Simulation summary

* tetragonal U2Co2In in No. 127, Zr-on-U substitution, 1 in 12: r²SCAN+rVV10 density of states N(E) averaged over approximately E_F ± 0.4 eV 1.541 states/eV per atom
* kotulskite (PdTe) in No. 194, Hf-on-Pd substitution, 1 in 16: AM05 density of states N(E) averaged over approximately E_F ± 0.4 eV 0.553 states/eV per atom
* tetragonal LaAl4 in No. 139, neutral B interstitial defect, 25-atom cell: DFT-r2SCAN density of states N(E) averaged over approximately E_F ± 0.4 eV 0.407 states/eV per atom
* orthorhombic In2Al2NAs3 in No. 38, Cd-on-In substitution (next to 2 As and 2 N), 12.5% Cd: DFT-r2SCAN density of states N(E) averaged over approximately E_F ± 0.4 eV 0.238 states/eV per atom
* tetragonal V2W in No. 139, Ti-on-vanadium substitution, 1 in 18: DFT-PBEsol density of states N(E) averaged over approximately E_F ± 0.4 eV 1.184 states/eV per atom
* Fe2CoNi3 in Cmmm, neutral Co vacancy, 36-atom cell: DFT-PBEsol density of states N(E) averaged over approximately E_F ± 0.4 eV 0.851 states/eV per atom, DOS spin polarization near E_F -48.08 %, total magnetic moment per cell 51.95 Bohr magnetons, largest on-site spin moment 2.796 Bohr magnetons
* rhombohedral Ag4Au5Cu6 in No. 146: BLYP density of states N(E) averaged over approximately E_F ± 0.4 eV 0.287 states/eV per atom
* monoclinic SrMg4In8 in No. 12, neutral In vacancy defect (14-fold site), 26-atom cell: DFT-r2SCAN density of states N(E) averaged over approximately E_F ± 0.4 eV 0.392 states/eV per atom
* Z-phase NbCrN, Hf-on-Nb substitution, 1 in 8: HSE12s density of states N(E) averaged over approximately E_F ± 0.4 eV 0.256 states/eV per atom
* tetragonal Y5SiSe4 in No. 87: MS-B86bl density of states N(E) averaged over approximately E_F ± 0.4 eV 0.401 states/eV per atom
* tetragonal WPd2 in No. 139, neutral Pd-on-W antisite defect, 27-atom cell: DFT-PBEsol density of states N(E) averaged over approximately E_F ± 0.4 eV 0.740 states/eV per atom
* monoclinic Y2Ti2Ga2B in No. 12: TASK density of states N(E) averaged over approximately E_F ± 0.4 eV 0.643 states/eV per atom